First-principles data

With HSE06 on r2SCAN+rVV10 geometries, we obtain for a polar o-phase (Pca21) ZrO₂ (011) film with 6 layers of metal ions and vacuum on both sides (polarization along c, 1 OH⁻ adsorbed on the positive surface and 1 H⁺ on the negative surface per 38 Å² cell) (remark: not checked against measurements; sensitive to the arrangement of H) an E_vac at the face with positive polarisation charge referenced to E_vac at the face with negative polarisation charge of 1.18 eV.
With LDA on r2SCAN+rVV10 geometries, we obtain for a free-standing (111) film of 5 cation layers cut from polar orthorhombic (Pca21) HfO2 (polar axis c, with 1 NH3 taken up on each face per 45 Å² cell) (remark: not checked against measurements; sensitive to the arrangement of H) an E_vac at the face with positive polarisation charge referenced to E_vac at the face with negative polarisation charge of -1.78 eV.
With HSE06 on r2SCAN+rVV10 geometries, we obtain for a polar o-phase (Pca21) Hf₀.₅Zr₀.₅O₂ (001) film with 6 layers of metal ions and vacuum on both sides (Ps along c, interleaved Hf and Zr atomic layers, each surface carrying 1 H₂O and the positive one donating 1 H⁺ to the negative one, counts per 26 Å² cell) (remark: not checked against measurements; sensitive to the arrangement of H) an E_vac at the face with positive polarisation charge referenced to E_vac at the face with negative polarisation charge of 1.13 eV.